Computed values

orthorhombic Cu₂MgSiS₄ (Pmn2₁), Sb incorporated on the Mg sublattice (Sb_Mg), sublattice concentration 1/4 by LDA (remark: doubtful: it includes the strain energy of another functional's geometry) -> ΔE_sub 3.97 eV
tetragonal Al₂NiO₄ (I4₁/amd), P incorporated on the Al sublattice (P_Al), sublattice concentration 1/8 by r2SCAN (remark: doubtful: it includes the strain energy of another functional's geometry) -> ΔE_sub 4.12 eV